A neutral Pd antisite on the Si site (PdSi) in PtPdSi (P4/nmm) (24-atom cell) was studied in optB88-vdW, where its density of states within about 0.4 eV of the Fermi level equals 0.369 states/eV per atom.
Within r2SCAN, the (010) facet of RbCl₂F (Cm) (4.6 Å film) is found to have a mean distance to the nearest neighbour of 2.212 Å, a distance between the film's outermost nuclei of 3.705 Å and a shortest distance between two atoms of 2.020 Å.
Within PBEsol, the (010) facet of Cs₄RuO₄ (C2/m) (13.2 Å film) is found to have a net magnetic moment of 0.22 μB per atom.
Within HSE06+SOC, Ge substituting for N in Ba2AuN (R-3m) (1 in 13) is found to have a net spin moment of the cell of 0.989 μB, a largest spin moment on one atom of 0.268 μB and a largest orbital moment on one atom, in size of 0.001 μB.
Measurements on YIrSi (Pnma) find a band gap of 0 eV (a metal, no gap). Within HSEsol, YIrSi (Pnma) is found to have a calculated band gap of 0.00 eV.
AgInSn₂ (P4/mmm) was studied in AM05, where its density of states within about 0.4 eV of the Fermi level equals 0.399 states/eV per atom.
The (010) facet of ordered HgSe₀.₂Te₀.₈ (Cm) (6.8 Å film) was studied in PBEsol+D3 (remark: doubtful: it includes the strain energy of another functional's geometry), where its surface energy equals 0.38 J/m².
The (110) facet of Ba₂CaRuO₆ (Fm-3m) (5.9 Å film) was studied in r2SCAN (remark: not the ground state), where its net magnetic moment equals 0.20 μB per atom.
A neutral Al antisite on the Ba site (AlBa) in BaAlBO₃F₂ (P6₃/m) (48-atom cell) was studied in PBEsol, where its net spin moment of the cell equals 1 μB and its largest spin moment on one atom equals 0.170 μB.
Within AM05, an In substitutional on Bi (InBi) (7-fold site) in BiNbO₄ (P-1) (1 in 4) (remark: doubtful: it includes the strain energy of another functional's geometry) is found to have a substitution energy of -0.32 eV.
The (110) facet of Li₃NbO₄ (Pmn2₁) (8.5 Å film) was studied in rev-vdW-DF2 (remark: doubtful: it includes the strain energy of another functional's geometry), where its surface energy equals 0.60 J/m².
Within PBEsol, Y₅HfP₆ (C2/m) is found to have a formation energy of -1.64 eV per atom.
Within PET-OMat-S (machine-learned potential), Pb substituting for Bi in PdSn6Bi2 (P31m) (1 in 6) is found to have a substitution energy of -0.14 eV.
Nb substituting for In in In (I4/mmm) (1 in 32) was studied in PBEsol, where its density of states within about 0.4 eV of the Fermi level equals 0.467 states/eV per atom.
Within r2SCAN+rVV10, the (110) facet of HfMnIr₂ (Fm-3m) (6.7 Å film) is found to have a work function of 4.69 eV.
Within r2SCAN, MnPd₅Ga (P4/mmm) is found to have a density of states within about 0.4 eV of the Fermi level of 0.612 states/eV per atom, a spin polarisation near the Fermi level of -6.67 % and a largest spin moment on one atom of 4.102 μB.
Within r2SCAN, a vanadium substitutional on Mo in Mo₂Cr₃Fe (R-3m) (1 in 8) is found to have a lattice constant a of 4.685 Å, a lattice constant c of 11.85 Å, a mean distance from the doped site to its 16 nearest neighbours of 2.797 Å and a change in volume per atom of -0.547 %.
Within PBEsol+DMFT, the (001) surface of Fe2PdNi6 (C2/m) (21.4 Å film) is found to have a largest lasting moment of a d shell in the paramagnet of 2.618 μB and a largest instantaneous moment of a d shell of 2.801 μB.
A (010)-oriented film of Fe₂C (about 10 Å thick) was studied in PBEsol, where its lattice constant a equals 4.441 Å, its lattice constant b equals 4.842 Å, its mean distance to the nearest neighbour equals 1.884 Å and its height between the outermost atoms equals 9.093 Å.
A S substitutional on O (SO) in a sheet of GeO (1 in 16) was studied in HISS, where its calculated widest gap near the Fermi level equals 3.855 eV and its calculated gap between filled and empty levels equals 3.855 eV.
A two-dimensional crystal of HfSSe (C2/m) (5 layers) was studied in mTASK, where its mean electron effective mass equals 0.41 electron masses.
A Ge substitutional on Te (GeTe) in AgAlTe₂ (I-42d) (1 in 16) was studied in LDA (remark: doubtful: it includes the strain energy of another functional's geometry), where its substitution energy equals 1.92 eV.
MgZnNa4Si2Se8 (Amm2) was studied in LDA (remark: doubtful: it includes the strain energy of another functional's geometry), where its energy of mixing from MgNa2SiSe4 and ZnNa2SiSe4 in the I-42m structure equals 1.922 meV/atom.
Sc₄HfTiNb₂Ge₄ (I-42m) was studied in MACE-MPA-0 (machine-learned potential), where its bulk modulus equals 104 GPa.
YAsS (Pnma) was studied in LDA, where its calculated gap between filled and empty levels equals 0.072 eV.
Cs₂K₂TeSe (Imma) was studied in PBE0, where its volume equals 44.2 Å³ per atom.
Within MACE-MPA-0 (machine-learned potential), Sc₂NO (C2/c) is found to have a formation energy of -2.63 eV per atom.
Within HSE06, Sn₂Te₂Se (R-3m) is found to have a calculated band gap of 0.00 eV.
The (11-20) facet of Co₃Ni (R-3m) (7.3 Å film) was studied in HSE06, where its work function equals 4.23 eV.
A neutral Sn antisite on the Te site (SnTe) (site 4 of 4) in ordered Sn₀.₂₅Ge₀.₇₅Te (Pm) (32-atom cell, from the pure elements) was studied in r2SCAN+rVV10, where its formation energy equals 1.29 eV.
Within HSE06, the (001) facet of ScPdSi (Pnma) (14.9 Å film) is found to have a density of states within about 0.2 eV of the Fermi level of 0.527 states/eV per atom.
Within PBEsol, the (11-20) surface of KGdS2 (R-3m) (6.1 Å film) is found to have a surface energy of 0.81 J/m².